First-principles data

| compound | symmetry | functional | result |
|---|---|---|---|
| Y6C3Se2S | C2/m | r2SCAN | mean distance from S to its 6 nearest neighbours 2.869 Å; mean distance from Se to its 6 nearest neighbours 2.902 Å |
| Pb3SnS4 | C2/m | r2SCAN | mean distance from S to its 6 nearest neighbours 2.968 Å |
| PbSnSTe | P2/m | r2SCAN | mean distance from S to its 6 nearest neighbours 2.984 Å |
| SrCaPb2TeSe2S | Pm | HSE06 | mean distance from S to its 6 nearest neighbours 3.002 Å; mean distance from Se to its 6 nearest neighbours 3.105 Å |
| Mg2Ge4TeS2Se3 | Cm | PBEsol | mean distance from S to its 6 nearest neighbours 2.697 Å; mean distance from Te to its 6 nearest neighbours 2.917 Å |
| Sr5Te2S2Se | C2/m | PBEsol | mean distance from S to its 6 nearest neighbours 3.057 Å; mean distance from Te to its 6 nearest neighbours 3.234 Å |
| Sr5MgSe5S | Cm | r2SCAN | mean distance from S to its 6 nearest neighbours 3.008 Å; mean distance from Se to its 6 nearest neighbours 3.074 Å |
| Ca6Se3S2 | C2/m | HSE06 | mean distance from S to its 6 nearest neighbours 2.874 Å; mean distance from Se to its 6 nearest neighbours 2.941 Å |
| strontium magnesium sulfide (Sr5MgS6) | C2/m | r2SCAN | mean distance from S to its 6 nearest neighbours 2.963 Å |
| Pb2SeS | C2/m | HSE06 | mean distance from S to its 6 nearest neighbours 3.007 Å |
| PbMg4Te2SSe2 | Cm | PBEsol | mean distance from S to its 6 nearest neighbours 2.782 Å; mean distance from Te to its 6 nearest neighbours 2.957 Å |
| SrSn4SeS4 | Imm2 | r2SCAN | mean distance from S to its 6 nearest neighbours 2.951 Å |
| Na2LaBiSeS3 | Pm | r2SCAN | mean distance from S to its 6 nearest neighbours 2.932 Å; mean distance from Se to its 6 nearest neighbours 2.983 Å |
| lithium yttrium scandium sulfide (Li2YScS4) | P2/m | r2SCAN | mean distance from S to its 6 nearest neighbours 2.678 Å |
| potassium yttrium bismuth sulfide (K2YBiS4) | P2/m | r2SCAN | mean distance from S to its 6 nearest neighbours 3.001 Å |
| Na2AcYTe2S2 | P2/m | r2SCAN | mean distance from S to its 6 nearest neighbours 3.157 Å; mean distance from Te to its 6 nearest neighbours 3.135 Å |
| LaYTl2Te2S2 | P2/m | r2SCAN | mean distance from S to its 6 nearest neighbours 3.257 Å; mean distance from Te to its 6 nearest neighbours 3.222 Å |
| Ra3Sr3SO5 | Cm | r2SCAN | mean distance from S to its 6 nearest neighbours 3.078 Å; mean distance from O to its 6 nearest neighbours 2.800 Å |